Calculated properties

Compound & Space group & System & Theory & Remark & Formation enthalpy [eV/atom] \\
\hline
HfSbSe$_4$ & C2/m & isolated sheet, thickness 1 layer & r²SCAN+D3(BJ) & - & -0.77 \\
Cr$_5$Mo$_4$ & I4/mmm & - & r²SCAN & - & 0.24 \\
Al$_6$NiFe$_5$ & Cmmm & - & MS-PBEl & doubtful: it includes the strain energy of another functional's geometry & -0.38 \\
HfWTe$_3$S & Cm & - & rev-vdW-DF2 & doubtful: it includes the strain energy of another functional's geometry & -0.47 \\
InZnBa & C2/m & - & PET-OMat-S (machine-learned potential) & doubtful: it relaxed to a cell whose proportions differ from the given one's by over 8% & -0.34 \\
ordered La$_2$Ru$_2$Al$_{0.5}$Ga$_{0.5}$ & C2 & - & LDA & doubtful: it includes the strain energy of another functional's geometry & -0.34 \\
Pt8AgAu & P2/m & - & TM & - & 0.01 \\
ordered Ir$_3$Sn$_{0.75}$Ge$_{0.25}$ & P$\bar{4}$2m & - & r²SCAN-L & doubtful: it includes the strain energy of another functional's geometry & 0.04 \\